Computed values

* 1T-PtSe₂ (space group P3̄m1, trigonal), free-standing 2D crystal, 1L: PET-OMat-S (machine-learned potential) (remark: doubtful: it includes the strain energy of another functional's geometry) ΔH_f -0.39 eV atom⁻¹
* Pb₂BaC₂O₆F₂ (space group R3̄m, rhombohedral): BEEF-vdW (remark: doubtful: it includes the strain energy of another functional's geometry) ΔH_f -2.05 eV atom⁻¹
* Ni₂Ir (space group I4/mmm, tetragonal): LDA (remark: doubtful: it includes the strain energy of another functional's geometry) ΔH_f 0.06 eV atom⁻¹
* Hg₂CdS₂Se (space group Cmc2₁, orthorhombic): PBEsol+D3(BJ) (remark: doubtful: it includes the strain energy of another functional's geometry) ΔH_f -0.36 eV atom⁻¹
* Sr3Ta2O8 (space group R-3m): HSE06 ΔH_f -3.07 eV atom⁻¹
* ordered MgZnSi₀.₅Ge₀.₅O₄ (space group Cm, monoclinic): LDA (remark: doubtful: it includes the strain energy of another functional's geometry) ΔH_f -2.29 eV atom⁻¹
* Al₃Ga₄P₃As₄ (space group R3m, rhombohedral): HSE06 ΔH_f -0.56 eV atom⁻¹
* ordered LaAl₀.₇₅Ga₀.₂₅O₃ (space group P1̄, triclinic): r2SCAN ΔH_f -3.45 eV atom⁻¹
* ordered In₀.₁₂₅Ga₀.₁₂₅Al₀.₇₅Sb (space group Cm, monoclinic): PET-OMAD-S (machine-learned potential) ΔH_f -0.10 eV atom⁻¹
* SnPb₂MgSe₂S₂ (space group P2₁/m, monoclinic): AM05 (remark: doubtful: it includes the strain energy of another functional's geometry) ΔH_f -0.71 eV atom⁻¹
* Al₃TiZr₂ (space group P6₃/mmc, hexagonal): PET-MAD-S 1.6 (machine-learned potential) ΔH_f -0.51 eV atom⁻¹
* Mg5Sn2 (space group Ibam): r2SCAN ΔH_f -0.14 eV atom⁻¹
* ordered Al₀.₅Ga₀.₅GeS₃ (space group P312, trigonal): r2SCAN+D3(BJ) ΔH_f -0.68 eV atom⁻¹
* Na₁₅RbCs₂As₆ (space group P31m, trigonal): PBEsol ΔH_f -0.36 eV atom⁻¹
* SnAuPd₃ (space group C2/c, monoclinic): MACE-MPA-0 (machine-learned potential) ΔH_f -0.37 eV atom⁻¹
* BiLa₂Te (space group I4₁/amd, tetragonal): PET-MAD-S 1.6 (machine-learned potential) ΔH_f -1.62 eV atom⁻¹